DFT results

| formula | space group | case | theory | remark | work function [eV] |
|---|---|---|---|---|---|
| CrTiSi<sub>2</sub> | #44 | (100) slab, 7.4 Å thick film | DFT (PBEsol) | doubtful | 3.78 |
| MoP | #187 | (11-20) slab, 11.2 Å thick film | DFT (r2SCAN) | - | 4.60 |
| Nb3CN2 | Immm | (010) surface, 4.4 Å film | DFT (PBE) | - | 3.16 |
| CuSr<sub>2</sub>O<sub>4</sub> | - | (001)-oriented film, thickness: approx. 12 Å, indexing: ordered cell | hybrid DFT (HSE06) | doubtful: this k-mesh is coarse for a metal | 4.19 |
| AgCuAl2 | P-6m2 | (11-20) surface, 4.3 Å film | DFT (PBEsol) | - | 4.41 |
| Co<sub>2</sub>Fe | - | (0001)-oriented film, approximately 12 Å thick, {111} in cubic notation | DFT (PBEsol) | - | 5.16 |
| Fe3Si | Fm-3m | (110) surface, 5.9 Å film | DFT (PBE) | - | 4.60 |
| CoNiSi2 | Pmc21 | (010) surface, 17.5 Å film | DFT (r2SCAN) | - | 4.17 |
| AgCo | #166 | (11-20) slab, 8.1 Å thick film | WC | - | 3.93 |
| CoCrS2Br2 | Pmm2 | sheet, 1 layer | rev-vdW-DF2 | doubtful | 5.96 |
| CuOsZr<sub>2</sub> | #123 | (110) slab, 4.6 Å thick film | DFT (PBE) | - | 3.86 |
| Mo | - | (110)-oriented film, approx. thickness 9 Å, Fe instead of the outermost Mo | DFT (PBE) | - | 4.31 |
| MoTiSi<sub>4</sub> | #22 | (110) slab, 6.1 Å thick film | DFT (PBEsol) | - | 4.13 |
| CeOS | #156 | 2D sheet, 2-layer | HSEsol | doubtful | 5.78 |
| ZrHfCN | #160 | (11-20) slab, 9.7 Å thick film | rev-vdW-DF2 | - | 3.51 |
| PdNb2O3S3 | Cm | sheet, 2 layers | DFT-LDA | doubtful | 5.71 |